Computed values

[r²SCAN] tungsten (Pm3̄n), fluorine in an interstitial position, most favorable position, F 5-fold coordinated by W: shortest fluorine-tungsten distance = 2.08 angstrom, F offset from the nearest ideal W position = 1.79 angstrom